GGA-PBE run on tetragonal Pb2Pd(101) surface (I4/mcm, No. 140), film thickness 11.1 Å (remark: doubtful: it includes the strain energy of another functional's geometry) finished: surface energy σ = 0.42 J m-2
HSE run on tetragonal BrCs2I (P4/mmm, No. 123), Se_Br, 1 in every 8 substituted finished: theoretical widest DOS gap near the Fermi level E_F = 2.608 eV, theoretical energy gap between occupied and unoccupied states = 1.575 eV, cell spin magnetic moment = 1 μB, largest single-site spin moment (m_max) = 0.512 μB
GGA-PBE run on HfSnS4 (C2/m), sheet, 2 layers finished: ionization potential = 6.53 eV
DFT-LDA run on monoclinic AsPPd (Cc, No. 9), Ag_Pd, doped with 25% silver finished: lattice parameter a = 6.908 Å, cell length b = 6.070 Å, length of lattice vector c = 6.048 Å, average distance from the dopant site to its 4 nearest neighbors = 2.448 Å, volume change per atom = 2.105 %